According to rSCAN, CuZr2Sb3 [P-4m2, No. 115] has an electronic density of states near the Fermi level (within about 0.2 eV) of 0.495 states/eV per atom. According to r²SCAN, L11 PdAg [R-3m] has an electronic density of states near the Fermi level (within about 0.2 eV) of 0.441 states/eV per atom, an average band velocity magnitude at EF of 6.899 10⁵ m/s, a free-carrier plasma energy averaged over all directions of 6.431 eV, an ab-plane unscreened plasma frequency of 6.604 eV, an unscreened plasma frequency along c of 6.070 eV and a product of resistivity and electron mean free path, averaged over directions of 9.472 10⁻¹⁶ Ω m². At the HISS level, CrB-type VB [Cmcm, No. 63] (-0.8% uniaxial strain along [010]) shows an electronic density of states near the Fermi level (within about 0.2 eV) of 0.189 states/eV per atom, an average band velocity magnitude at EF of 4.932 10⁵ m/s, an E(ε) − E(0) of 1.299 meV per atom and a uniaxial stress (+ tensile, − compressive) of -6.071 GPa. At the HSE06 level, Nb2CrZn [P4/mmm, No. 123] (on the lattice of Nb2MoZn) shows an electronic density of states near the Fermi level (within about 0.2 eV) of 0.359 states/eV per atom and an average band velocity magnitude at EF of 4.239 10⁵ m/s. According to r2SCAN+rVV10, TaCoGe [P4/nmm, No. 129] has an electronic density of states near the Fermi level (within about 0.2 eV) of 0.360 states/eV per atom. At the HSE06 level, CuAg [Pmmn, No. 59] (on the lattice of AuAg) shows an electronic density of states near the Fermi level (within about 0.2 eV) of 0.236 states/eV per atom and an average band velocity magnitude at EF of 12.57 10⁵ m/s. At the HSE06 level, ZnCuSb2 [Amm2, No. 38] shows an electronic density of states near the Fermi level (within about 0.2 eV) of 0.249 states/eV per atom and an average band velocity magnitude at EF of 12.16 10⁵ m/s. According to WC, SnPb2CGe2 [I-4m2, No. 119] has an electronic density of states near the Fermi level (within about 0.2 eV) of 0.289 states/eV per atom.